Computed values

low-k organosilicate glass (SiCOH) with a 2:3 CH3:Si ratio (Si27C18O45H54 supercell), one H2O molecule, at the bottleneck of one simulation cell, in a ring of 7 Si and 7 O, centered 2.22 Å from the nearest atom of the unperturbed glass, shortest contact H–H 1.95 Å by r2SCAN on r2SCAN+rVV10 geometries (remark: not checked against measurements; the glass is a bond-switching model; a lower path may be missing) -> overall permeation barrier along the optimal minimum-energy path (MEP) through the glass, referenced to the isolated gas species 0.24 eV, migration energy Em (deepest site to the peak of the lowest-barrier path across the glass) 0.57 eV
SiO2 (amorphous, densified), one HF molecule, bottleneck of one cell, ring = 10 Si + 10 O, d(bottleneck center–nearest atom) = 1.78 Å in the unperturbed host, guest–host d_min = 1.57 Å for H···O by r2SCAN on r2SCAN+rVV10 geometries (remark: not checked against measurements; the glass is a bond-switching model) -> overall permeation barrier along the optimal minimum-energy path (MEP) through the glass, referenced to the isolated gas species 0.72 eV, migration energy Em (deepest site to the peak of the lowest-barrier path across the glass) 1.03 eV